{"formula": "SnS-type single-layer SnSiSSe (top sublayer Si + Se, bottom sublayer Sn + S)", "case": "whole-layer polarization reversal at constant lattice, s the path length counting all atoms", "xc": "r²SCAN+rVV10", "remark": "not checked against measurements; the gap closes away from the polar form, so it's sensitive to the k-mesh", "energy relative to the start at s = 0.27 Å [meV per 4-atom cell]": 115.1, "energy relative to the start at s = 0.55 Å [meV per 4-atom cell]": 292.1, "energy relative to the start at s = 0.86 Å [meV per 4-atom cell]": 262.9, "energy relative to the start at s = 1.07 Å [meV per 4-atom cell]": 243.2, "energy relative to the start at s = 1.28 Å [meV per 4-atom cell]": 347.7, "energy relative to the start at s = 1.62 Å [meV per 4-atom cell]": 538.8}